magnesium oxide (MgO), Ni incorporated on the Mg sublattice (NiMg) | r2SCAN meta-GGA | shortest Ni–O bond length, q = -1 2.14 Å | nickel displacement from the lattice site in the -1 charge state 0.00 Å